A (11-20)-oriented surface of TiZnGa (space group No. 187) (12.5 Å film) was studied in r²SCAN, where its N(E) within ~0.2 eV of EF equals 0.515 states/eV per atom.
A (0 1 0)-oriented surface of InAlBSb3 (space group No. 44) (4.2 Å film) was studied in r²SCAN+D3(BJ), where its ionization potential (IP) equals 4.54 eV.